unsupported (111) nanosheet comprising 4 cationic layers of m-HfO<sub>2</sub> (P21/c), nothing adsorbed on either face; r2SCAN on r2SCAN+rVV10 geometries (remark: not checked against measurements); surface energy per unit area (mean of both faces) 1.49 J m⁻²; total energy relative to the bulk m-phase (P21/c) 564.9 meV per cation; absolute vacuum-level difference between the two surfaces 0.00 eV
free-standing (001) slab of tetragonal (P42/nmc) ZrO<sub>2</sub> with 6 cation layers, (a, b, c) = (3.6, 3.6, 5.2) Å for indexing, bare slab in a (2 × 1) simulation cell; r2SCAN on r2SCAN+rVV10 geometries (remark: not checked against measurements); surface energy per unit area (mean of both faces) 1.38 J m⁻²; total energy relative to the bulk m-phase (P21/c) 451.6 meV per cation; bulk energy difference ΔE, parent phase minus monoclinic (P21/c) phase 79.8 meV per cation; absolute vacuum-level difference between the two surfaces 0.00 eV
(320) nickel monoaluminide surface in Pm-3m, unreconstructed stepped surface with (110) terraces, edge termination ranked second in stability by PBEsol at midpoint chemical potentials, minimum coordination number 8 (on Ni), Al-deficient by 0.5 atoms per period vs. bulk and terraces; RPBE on rescaled PBEsol geometries (remark: not checked against measurements); surface energy per unit area (chemical potentials midway between the pure elements' limits) 1.79 J m⁻²
copper in Fm-3m, (5 -1 1) surface, miscut from (100), without reconstruction; r2SCAN+rVV10 on rescaled PBEsol geometries (remark: not checked against measurements); surface energy per unit area 2.10 J m⁻²
unsupported (011) nanosheet comprising 8 cationic layers of m-Hf<sub>0.5</sub>Zr<sub>0.5</sub>O<sub>2</sub> (P21/c), alternate-plane Hf/Zr ordering, with in-plane lattice relaxation, areas of the bulk-truncated slab, bare surfaces; HSE06 on r2SCAN+rVV10 geometries (remark: not checked against measurements); surface energy per unit area (mean of both faces) 1.52 J m⁻²; total energy relative to the bulk m-phase (P21/c) 446.4 meV per cation; absolute vacuum-level difference between the two surfaces 0.03 eV
substrate-free ultrathin film of anatase-type TiO<sub>2</sub> (parent space group I41/amd, (100) orientation, 6 cation layers), nothing adsorbed on either face; one-shot HSE06 on r2SCAN+rVV10 orbitals and geometries (remark: not checked against measurements); surface energy per unit area (mean of both faces) 0.67 J m⁻²
(10-10) slab in vacuum with 7 cation layers cleaved from bulk wurtzite AlN (space group P6_3mc), nothing adsorbed on either face; PBEsol on r2SCAN+rVV10 geometries (remark: not checked against measurements); surface energy per unit area (mean of both faces) 2.35 J m⁻²; E − E<sub>bulk</sub>(wurtzite, P63mc) 323.6 meV per cation; absolute vacuum-level difference between the two surfaces 0.00 eV
a free-standing (110) film of 8 cation layers cut from cubic (fluorite, Fm-3m) CeO2, with 2 H2O taken up on each face per 42 Å² cell; PBEsol on r2SCAN+rVV10 geometries (remark: the same calculation in r2SCAN+rVV10 missed its lab check); surface energy per unit area (mean of both faces, relative to the crystal and free H2O at 0 K) 0.38 J m⁻²; E<sub>ads</sub> per H<sub>2</sub>O on the clean slab (negative if exothermic) -1.011 eV